crystal, system, theory, remark, shortest bond length Ta-Ta [Å], longest bond length Ta-Ta [Å], bond length Ta-C (to the adsorbate) [Å]
clean Ta(110), "surface Ta atom (bonded to 10 Ta, and to C of the adsorbate; level with the adsorbate-free surface's top heavy atom) beside the adsorbed product of the step GaMe3 → GaMe2* + Me*, coverage 0.81 × 10¹⁴ cm⁻²", r2SCAN+rVV10, the product may have lower forms, 2.80, 3.28, 2.45